{"formula": "the gas-phase dissociation TaHCl4 → TaCl4 + H", "xc": "ωB97M-V//ωB97X-D3(BJ)", "remark": "not checked against measurements", "dissociation energy at 0 K [eV]": 2.39}
{"formula": "dissociation of gaseous SbS into Sb and S atoms", "xc": "PBE0-D3(BJ)//ωB97X-D3(BJ)", "remark": "not checked against measurements", "dissociation energy at 0 K [eV]": 3.65}